Simulation summary

a 2-atom Mg cluster on bare MgO(100), lowest flat-lying form by r²SCAN+rVV10 => min. d(Mg–Mg), intracluster 3.17 angstrom, shortest interatomic distance to O in the surface 2.13 angstrom, Bader net charge on the supported cluster (positive = electron-deficient) 0.37 e, net spin magnetization of the cluster by Hirshfeld partitioning 0.0 μ_B, adhesion energy of the cluster to the support, without cluster relaxation energy (positive = attractive) 1.06 eV
3-atom magnesium cluster on the (111) surface of aluminum, lowest flat-lying form by r²SCAN+rVV10 => min. d(Mg–Mg), intracluster 3.02 angstrom, shortest interatomic distance to Al in the surface 2.82 angstrom, net spin magnetization of the cluster by Hirshfeld partitioning 0.0 μ_B, adhesion energy of the cluster to the support, without cluster relaxation energy (positive = attractive) 3.88 eV